At the GW (G0W0@PBE) level, TaNbO5 in Pm (+2.4% biaxial strain in the (001) plane) shows a calculated band gap of 2.5 eV. According to PBEsol+DMFT, Ru₅Ni₂Ge₄ in P3m1, #156 has a calculated band gap of 0.0 eV. According to TPSSh, Mg₂CdZnTe₄ in Cm, #8 has a calculated band gap of 2.2 eV. At the GLLB-SC level, lead zinc tungstate in I4/m, #87 (at 12 gigapascals) shows a calculated band gap of 3.7 eV. According to HSE06 hybrid DFT, TiZr2Se3Te3 in P3m1 has a calculated band gap of 0.0 eV. At the HSE06 hybrid DFT level, WMoRuCo₅ in C2, #5 (-2.4% axial strain along [010] at fixed cross-section) shows a calculated band gap of 0.0 eV. At the rev-vdW-DF2 level, AuFeIBr₃ in P1, #1 shows a calculated band gap of 0.4 eV. According to HISS, TiMoIr₄Ag₂ in P-4m2, #115 has a calculated band gap of 0.0 eV. At the HSE06 hybrid DFT level, IrCo₆Pt in P-6m2, #187 shows a calculated band gap of 0.0 eV. According to rev-vdW-DF2, Hf₃Ti₂Se₇Te₃ in P3m1, #156 (using the Hf₃Zr₂Se₇Te₃ cell parameters) has a calculated band gap of 0.0 eV. According to GW (G0W0@HSE06), C₆H₄F₈N₂O₆ in P-1, #2 ((100) in-plane biaxial strain of -0.8%) has a calculated band gap of 9.6 eV. At the DFT-LDA level, K2BrI in P4/mmm shows a calculated band gap of 4.0 eV. According to HSE06 hybrid DFT, RbLi3Ta4O12 in Im-3 has a calculated band gap of 3.9 eV. At the HSE06 hybrid DFT level, Ni3CuAl2 in P3m1 shows a calculated band gap of 0.0 eV. At the HSE06 hybrid DFT level, copper antimony ditelluride in Cmmm, #65 shows a calculated band gap of 0.0 eV. At the HSE06 hybrid DFT level, La₂Hf₂SiO₉ in C2/m, #12 (using the La₂Ti₂SiO₉ cell parameters) shows a calculated band gap of 5.6 eV.